Q: What does r²SCAN+rVV10 with independent particles and HSE06's gap, at long wavelengths give for Lu3CsAs2Se2 in R-3m (gap: HSE06, wavelength: 800, thickness: 500)?
A: The n(0) (IPA) is 2.97 and the independent-particle birefringence Δn in the long-wavelength limit is 0.135.

Q: What does r²SCAN+rVV10 with independent particles and HSE06's gap, at long wavelengths give for molybdic anhydride in Pm (gap: HSE06, wavelength: 589, thickness: 500)?
A: The n(0) (IPA) is 2.32 and the independent-particle birefringence Δn in the long-wavelength limit is 0.095.
Experiment gives MoO3 (Pnma) a refractive index of 2.3.

Q: What does r²SCAN with independent particles and HSE06's gap, at long wavelengths give for Lu2CaO4 in Fd-3m (gap: HSE06, wavelength: 589, thickness: 500)?
A: The n(0) (IPA) is 1.86 and the independent-particle birefringence Δn in the long-wavelength limit is 0.000.

Q: What does r²SCAN+U with independent particles and HSE06's gap, at long wavelengths give for K6Mn7Sb3O18 in P-1 (gap: HSE06, wavelength: 589, thickness: 500)?
A: The n(0) (IPA) is 1.83 and the independent-particle birefringence Δn in the long-wavelength limit is 0.088.

Task: estimate the r²SCAN with independent particles and HSE06's gap, at long wavelengths result for Ag7ZrF15 in Cm (gap: HSE06, wavelength: 808, thickness: 500).
Answer: n(0) (IPA) 2.54 and independent-particle birefringence Δn in the long-wavelength limit 0.599

Q: What does r²SCAN+D4 with independent particles and HSE06's gap, at long wavelengths give for WSb2O6 in Fmm2 (gap: HSE06, wavelength: 589, thickness: 500)?
A: The n(0) (IPA) is 2.25 and the independent-particle birefringence Δn in the long-wavelength limit is 0.076.
In experiments on WSb2O6 (tungstibite, P21212), the refractive index is 2.58 (single crystal, at 589 nm, greatest principal value).

Task: estimate the r²SCAN+rVV10 with independent particles and HSE06's gap, at long wavelengths result for Ag2NaCsTe2 in P-6m2 (gap: HSE06, wavelength: 589, thickness: 500).
Answer: n(0) (IPA) 2.63 and independent-particle birefringence Δn in the long-wavelength limit 0.518

Q: What does r²SCAN with independent particles and HSE06's gap, at long wavelengths give for Fr2GeH6 in Fm-3m (gap: HSE06, wavelength: 589, thickness: 500)?
A: The n(0) (IPA) is 1.83 and the independent-particle birefringence Δn in the long-wavelength limit is 0.000.

Q: What does r²SCAN+U with independent particles and HSE06's gap, at long wavelengths give for Li3FeNbO5 in Cm (gap: HSE06, wavelength: 589, thickness: 500)?
A: The n(0) (IPA) is 2.11 and the independent-particle birefringence Δn in the long-wavelength limit is 0.107.

Task: estimate the r²SCAN+U with independent particles and HSE06's gap, at long wavelengths result for Mn2Li3O5 in P-1 (gap: HSE06, wavelength: 589, thickness: 500).
Answer: n(0) (IPA) 2.28 and independent-particle birefringence Δn in the long-wavelength limit 0.256

Q: What does r²SCAN+rVV10 with independent particles and HSE06's gap, at long wavelengths give for tetragonal CsPb2Br5 in I4/mcm (gap: HSE06, wavelength: 589, thickness: 500)?
A: The n(0) (IPA) is 2.16 and the independent-particle birefringence Δn in the long-wavelength limit is 0.082.

Q: What does r²SCAN with independent particles and G0W0's gap, at long wavelengths give for La2SeS2 in Pnma (gap: G0W0, wavelength: 589, thickness: 500)?
A: The n(0) (IPA) is 2.58 and the independent-particle birefringence Δn in the long-wavelength limit is 0.034.